| compound | system | theory | result |
|---|---|---|---|
| gaseous GaClBr2 | name: dibromochlorogallium | ωB97M-V//ωB97X-D3(BJ) | Ga 4s AO contribution to the excess-electron MO (optimized anion) 35 %; Br 4p AO contribution to the excess-electron MO (optimized anion) 28 %; Ga 4p AO contribution to the excess-electron MO (optimized anion) 19 %; Cl 3p AO contribution to the excess-electron MO (optimized anion) 11 %; proportion of the additional electron's orbital in the relaxed negative ion not described by the free atoms' occupied shells 7 %; root-mean-square orbital radius r_rms of the excess electron (relaxed anion) 2.2 angstrom |
| gaseous GaCl2(OPh) | name: dichloro(phenoxo)gallium | ωB97M-V//ωB97X-D3(BJ) | Ga 4s AO contribution to the excess-electron MO (optimized anion) 36 %; Ga 4p AO contribution to the excess-electron MO (optimized anion) 27 %; Cl 3p AO contribution to the excess-electron MO (optimized anion) 25 %; proportion of the additional electron's orbital in the relaxed negative ion not described by the free atoms' occupied shells 7 %; root-mean-square orbital radius r_rms of the excess electron (relaxed anion) 1.9 angstrom |
| gaseous GaF2 | name: gallium difluoride | ωB97M-V//ωB97X-D3(BJ) | Ga 4s AO contribution to the excess-electron MO (optimized anion) 57 %; F 2p AO contribution to the excess-electron MO (optimized anion) 24 %; Ga 4p AO contribution to the excess-electron MO (optimized anion) 13 %; proportion of the additional electron's orbital in the relaxed negative ion not described by the free atoms' occupied shells 6 %; root-mean-square orbital radius r_rms of the excess electron (relaxed anion) 1.8 angstrom |